{"formula": "a free-standing (001) film of 6 cation layers cut from polar orthorhombic (Pca21) HfO2", "case": "polar axis c, with 1 NH3 taken up on each face per 26 Å² cell, faces named by its polarization as cut", "xc": "r2SCAN+rVV10", "remark": "not checked against measurements; the film left that phase as it relaxed, and what it became depends on the search", "interlayer spacing between cation layers 1 and 2 (numbered from the positively polarized surface) [Å]": 2.262, "interlayer spacing between cation layers 2 and 3 (numbered from the positively polarized surface) [Å]": 2.824, "interlayer spacing between cation layers 3 and 4 (numbered from the positively polarized surface) [Å]": 2.288, "interlayer spacing between cation layers 4 and 5 (numbered from the positively polarized surface) [Å]": 2.825, "interlayer spacing between cation layers 5 and 6 (numbered from the positively polarized surface) [Å]": 2.262}
{"formula": "freestanding (001)-oriented ZrO2 thin film 6 cation layers thick, cut from the ferroelectric orthorhombic Pca2_1 phase", "case": "biaxially strained by -3%, positive and negative faces capped with OH⁻ and H⁺ respectively, 1 of each per 25 Å² cell, polar axis [001]", "xc": "r2SCAN+rVV10", "remark": "not checked against measurements", "interlayer spacing between cation layers 1 and 2 (numbered from the positively polarized surface) [Å]": 2.520, "interlayer spacing between cation layers 2 and 3 (numbered from the positively polarized surface) [Å]": 2.592, "interlayer spacing between cation layers 3 and 4 (numbered from the positively polarized surface) [Å]": 2.591, "interlayer spacing between cation layers 4 and 5 (numbered from the positively polarized surface) [Å]": 2.604, "interlayer spacing between cation layers 5 and 6 (numbered from the positively polarized surface) [Å]": 2.580}
{"formula": "freestanding (001)-oriented antipolar Pbca Hf0.5Zr0.5O2 thin film with a thickness of 2 cation layers", "case": "Miller indices referred to a 10.0 × 5.2 × 5.1 Å cell, alternating Hf and Zr planes, clean surface", "xc": "r2SCAN+rVV10", "remark": "not checked against measurements; the film left that phase as it relaxed, and what it became depends on the search", "distance between cation planes 1 and 2, counting from the side with the higher vacuum potential [Å]": 2.618}